{"formula": "zinc-blende InP", "sg": "F-43m", "case": "+0.8% uniaxial strain along [110]", "xc": "r2SCAN0", "calculated bandgap [eV]": 2.21, "observed": "unstrained InP (F-43m): band gap = 1.35 eV (300 K)"}
{"formula": "Sc2InGaN4", "sg": "R3m, No. 160", "case": "+0.8% [0001] uniaxial strain", "xc": "r²SCAN", "ΔE vs. the undeformed cell [meV atom⁻¹]": 0.807, "tension-positive uniaxial stress [GPa]": 3.131}
{"formula": "MgInGaHfO6", "sg": "R3, No. 146", "xc": "MACE-MPA-0 (machine-learned potential)", "polycrystalline shear modulus in the Voigt-Reuss-Hill approximation [GPa]": 70.15, "polycrystalline Young's modulus (Hill) [GPa]": 183.5, "elastic stiffness constant C11 [GPa]": 265.4, "elastic stiffness constant C12 [GPa]": 126.6, "elastic stiffness constant C13 [GPa]": 99.16, "elastic stiffness constant C33 [GPa]": 257.6}
{"formula": "Ag2InGaSe4", "sg": "I-4, No. 82", "xc": "r²SCAN", "ρ_calc [g/cm³]": 5.619, "mean nearest-neighbour (NN) spacing [Å]": 2.504, "a [Å]": 6.078, "c [Å]": 11.46, "average nearest-neighbor distance at the 4-coordinate Se site [Å]": 2.586}
{"formula": "L12 FePd3", "sg": "Pm-3m, No. 221", "case": "under an applied pressure of 5 GPa", "xc": "r2SCAN+rVV10", "atomic volume [Å3/atom]": 13.9}
{"formula": "Ba4SbCl5", "sg": "Immm", "xc": "PBEsol0+SOC", "atomic volume [Å3/atom]": 36.8}
{"formula": "BaSrAlGe", "sg": "Amm2", "xc": "LDA", "formation energy from the elements [eV atom⁻¹]": -0.46}
{"formula": "AlBP2", "sg": "Pmn21", "case": "+2.25% uniaxial strain along [100], other dimensions held", "xc": "r²SCAN", "ΔE vs. the undeformed cell [meV atom⁻¹]": 5.276, "tension-positive uniaxial stress [GPa]": 4.764}
{"formula": "Cs4ZnSb2", "sg": "R-3m, No. 166", "xc": "DD-RSH-CAM", "calculated lowest direct bandgap [eV]": 2.053}
{"formula": "BaPdZn2Ga", "sg": "Imm2, No. 44", "case": "under an applied pressure of 2 GPa", "xc": "BEEF-vdW", "atomic volume [Å3/atom]": 22.0}
{"formula": "Mg3CdO4", "sg": "Pmmm, No. 47", "case": "+0.75% [100] uniaxial strain", "xc": "vdW-DF3-opt1", "ΔE vs. the undeformed cell [meV atom⁻¹]": 0.407, "tension-positive uniaxial stress [GPa]": 1.813}
{"formula": "Ba3Cd3SbAs2H3", "sg": "R3, No. 146", "xc": "PET-OMAD-S (machine-learned potential)", "lowest zone-center optical phonon frequency (negative if imaginary) [1/cm]": 51.54}
{"formula": "In2Al2N3Sb", "sg": "Pm, No. 6", "case": "-1.5% biaxial strain parallel to (100)", "xc": "r²SCAN", "remark": "without LO-TO splitting", "highest phonon wavenumber at q = 0 (without LO–TO splitting) [1/cm]": 724}
{"formula": "CuSiS3", "sg": "Pmma, No. 51", "xc": "rVV10", "K0 [GPa]": 31}
{"formula": "Cd5Mn3Se4Te4", "sg": "R3m", "case": "on the lattice of Cd5Zn3Se4Te4", "xc": "PBEsol", "magnetic moment [μB per atom]": 0.93}
{"formula": "PI3", "sg": "P-1, No. 2", "xc": "GW (G0W0 from PBE)", "calculated bandgap [eV]": 3.18}